Computed values

O vacancy in an a-HfO2 stack contacted on both sides by Ti3AlC(001) electrodes, interface 1, a-HfO2 side, 9.2 Å from the electrode's surface plane, site bonded to 4 Hf, 7.2×10¹³ /cm² | r²SCAN (remark: one site in one model) | number of electrons transferred from the defect to the electrode (Bader) 0.03 | nearest Hf-Hf distance spanning the vacancy 3.25 Å
amorphous indium zinc oxide with an atomic In:Zn ratio of 1:1, O atom (of a hydroxyl; neighbours In at 2.19 Å (which has 5 O), In at 2.48 Å (6 O), In at 2.56 Å (6 O); H at 0.969 Å; 0.97 Å from the defect) at interstitial H (charge +1; as a hydroxyl; nearest metals Zn at 2.3 Å, Zn at 2.5 Å, In at 2.6 Å, Zn at 2.9 Å and In at 2.9 Å) | LAK on r²SCAN geometries (remark: such values missed their lab check; a learned potential made the glass) | ¹⁷O QCC (C_Q) -6.57 MHz | EFG tensor asymmetry 0.49
gaseous RhCl2(NH2), name: amidodichlororhodium | ωB97X-D3(BJ) (remark: a ground state's spin is unsure) | vibrational zero-point energy 0.776 eV | smallest harmonic wavenumber 62 cm-1 | highest harmonic vibrational frequency 3642 cm-1
reaction Ir(CH2CHCHCH2)(Cp)* → Ir(CH2CHCHCH2)* + (Cp)* on Ir(111) | r²SCAN+rVV10//rev-vdW-DF2 (remark: this method puts whole depositions too far uphill) | ΔEr (each adsorbed species calculated separately) -3.22 eV
amorphous phase of In-Ga-Zn-O with 2:3:1 cation stoichiometry, O atom (neighbours Zn at 1.98 Å (which has 4 O), In at 2.01 Å (3 O), In at 2.11 Å (5 O); 3.01 Å from the defect) at an O vacancy (charge +1; the missing O was bonded to 3 In; nearest metals In at 1.7 Å, In at 2.2 Å, In at 2.3 Å, Ga at 3.1 Å and Zn at 3.4 Å) | LAK on r²SCAN geometries (remark: not checked against measurements; a learned potential made the glass; this form is never the stable one in HSE06) | oxygen-17 isotropic hyperfine coupling (HFC) -42.0 MHz | smallest-magnitude principal value of the ¹⁷O hyperfine tensor -33.8 MHz | principal ¹⁷O hyperfine coupling constant of intermediate magnitude -34.0 MHz | principal ¹⁷O HFCC (largest in magnitude) -58.2 MHz
gas-phase ion-pair formation e⁻ + HfCp2H → HfCpH⁺ + Cp⁻ + e⁻ | B2GP-PLYP-D3(BJ)//ωB97X-D3(BJ) (remark: not checked against measurements) | thermodynamic energy threshold E_thr at 0 K 9.38 eV
cyclo[C(CHCH3)CHCHCHCHCH]* + O* → cyclo[C(CHCH2)CHCHCHCHCH]* + OH* on Mo(321) | optB88-vdW//rev-vdW-DF2 (remark: not checked against measurements) | ΔEr (each adsorbed species calculated separately) 0.35 eV
Sb_Si in WSi2(112) (tetragonal phase, Si termination, depth 2.5 Å) | BEEF-vdW on rescaled rev-vdW-DF2 geometries (remark: the same calculation in rev-vdW-DF2 missed its lab check on pure metals; metastable, as a structure with a displaced host atom lies lower) | reaction energy of Sb-for-Si substitution by SbH3 gas, with 3/2 H2(g) and solid Si as by-products 1.03 eV | segregation energy ΔE_seg referenced to a like site 4.4 Å beneath the surface (negative values favour this site) 0.24 eV